DFT results

| compound | space group | system | theory | remark | result |
|---|---|---|---|---|---|
| YCoIn5 | P4/mmm | r2SCAN structure | r2SCAN + Boltzmann transport with a constant mean free path | this method missed its lab check; the bands' parts of the mean Hall coefficient nearly cancel, so unequal scattering could change even its sign | ordinary Hall coefficient R$_{0}$ at 295 K in a weak field parallel to a (negative for electron-like carriers) 2.89 ×10⁻¹⁰ m³/C; weak-field ordinary Hall constant at 295 K for a c-axis field (positive if hole-like) -3.02 ×10⁻¹⁰ m³/C; direction-averaged initial slope dρ_H/dB of the ordinary Hall resistivity at 295 K (negative if electron-like) 0.918 ×10⁻¹⁰ m³/C |
| reaction Ti(N(CH3)2)(NH2)(Cp)* + H* → Ti(NH2)(Cp)* + HN(CH3)2* on N/Ti-terminated TiN(100) | - | - | rev-vdW-DF2 | this method puts whole depositions too far uphill | surface reaction energy ΔE, each adsorbate in its own cell 0.37 eV |
| gas-phase ion-pair formation e⁻ + CoMe(CO)3 → CoMe(CO)2⁻ + CO⁺ + e⁻ | - | - | B2GP-PLYP-D3(BJ)//ωB97X-D3(BJ) | not checked against measurements; the double hybrid and the other functionals disagree; a ground state's spin is unsure | thermochemical reaction threshold ΔE(0 K) 15.30 eV |
| amorphous InGaZnO4 of low density (5.53 g/cm³) | - | O atom (neighbours Ga at 1.82 Å (which has 4 O), Ga at 1.84 Å (4 O), Zn at 1.97 Å (3 O); 2.66 Å from the defect) at an O vacancy (charge 0; the missing O was bonded to 2 Ga and 2 Zn; nearest metals Ga at 1.2 Å, Zn at 1.8 Å, Zn at 1.9 Å, Ga at 2.6 Å and Ga at 2.9 Å) | r2SCAN ΔSCF | not checked against measurements; a learned potential made the glass | oxygen 1s core-level binding energy minus its mean value in the film without defects 0.78 eV |